Calculated properties

- a-InGaO (In:Ga = 1:2), In atom (bonded to 5 O and 1 H; to 5 O without the defect; 2.07 Å from the defect) at interstitial H (charge -1; as H on metal; nearest metals Ga at 1.6 Å, In at 2.1 Å, Ga at 2.8 Å, Ga at 2.8 Å and Ga at 2.8 Å): HSE06 on r2SCAN geometries (remark: such values missed their lab check, which had only other elements; a learned potential made the glass; usually not the lowest form at this charge) ¹¹⁵In NMR quadrupolar coupling parameter C_Q 133 MHz
- β-Si3N4(0001) with NH2 and NH coverages of 6.0 and 6.0 nm⁻², band of the Hf-N stretch of NH2 bonded to Hf (mixed with the motion of the slab's own bonds; the higher in wavenumber of 2 such; one mode per cell) at the reacting site before the step N-HfCl(NH2)2* + NH3 → N-Hf(NH2)3* + HCl (earlier: HfCl4 binds at N-H and loses Cl as HCl, then NH3 replaces the grafted group's Cl with NH2, releasing HCl (twice)), cell area 1.5 nm²: rev-vdW-DF2 average length of the stretching bonds 2.088 Å
- SiO2 on Si0.5Ge0.5(001) strained to the silicon lattice, Si dangling bond (backed by two Si and one Ge, a centre of the Pb family) with added OH near the interface, Si0.5Ge0.5 side of interface 1, d = 0.9 Å: HISS (remark: one site in one model; the site was built around H, so may be tight; a lower structure may be missing; includes a wider rearrangement of the stack; not checked against measurements) binding energy (positive if bound) relative to a free OH radical, charge 0 before and after 4.98 eV, OH dissociation energy to the free OH radical, Fermi level at the valence-band edge of Si0.5Ge0.5 4.98 eV, E_bind (gas-phase OH radical reference, >0 = bound), E_F at midgap of Si0.5Ge0.5 4.98 eV, OH removal energy to a free OH radical with E_F at the Si0.5Ge0.5 conduction-band minimum 4.61 eV
- 3C-gallium phosphide, As-for-Ga substitution, total magnetization (μB): 0 for q = 0, 1 for q = -1: HSE (remark: the carrier changes its orbital on the way; from an extrapolated curve; such barriers missed their lab check, and real ones can be far lower) classical electron trapping barrier from configuration-coordinate potential energy curves, defect charge 0 before capture 0.08 eV, E_b (Marcus), electron capture, q = 0 0.09 eV
- α-cristobalite SiO2(101) with 4.9 single silanols per nm², gain peak (mostly the O-H stretch of hydrogen-bonded OH bonded to Si; the higher in wavenumber of 2 such) in the infrared difference spectrum (after less before, reacting groups only, field normal to the surface, 20 cm-1 line width) of the step O-SiMe3* + SiH(NMe2)3 → O-SiH(NMe2)2* + SiMe3(NMe2) (earlier: SiMe3(NMe2) binds at O-H and loses NMe2 as HNMe2), 1.6 nm² cell: r2SCAN+rVV10 (remark: not checked against measurements; the product may have lower forms) increase in I_IR per cell, reported as one line of the same peak amplitude 16 km/mol
- Ga dangling bond (backed by two As and one O) with added SH near the interface of Al2O3 on cation-terminated In0.5Ga0.5As(001), 0.3 Å from interface 2 on the In0.5Ga0.5As side, bottom cation-terminated In0.5Ga0.5As(001) surface in contact with Al2O3: HSE (remark: one site in one model; shallow levels aren't counted; a lower structure may be missing; the passivant also bonds to other atoms) stable charge from the valence band maximum to the conduction band minimum of In0.5Ga0.5As 0.00 e
- interstitial H in amorphous In-Ga-Zn oxide (In:Ga:Zn = 2:1:2), mean over sites: r²SCAN (remark: a learned potential made the glass; not checked against measurements; leaves out levels buried in the valence band, so may be too shallow; some of its traps are shallow in r2SCAN, and may ionise in a larger cell) filled Kohn-Sham defect level relative to the conduction band minimum, charge -1, as a hydroxyl beside two trapped electrons -0.19 eV
- gaseous HfCl3(OCH2CF3), name: trichloro(2,2,2-trifluoroethoxo)hafnium: binary-encounter-Bethe (BEB) theory on Hartree-Fock orbitals with an ωB97M-V threshold (remark: not checked against measurements) Maxwellian-averaged ionization rate coefficient at an electron temperature of 2 eV 1.8e-16 m³/s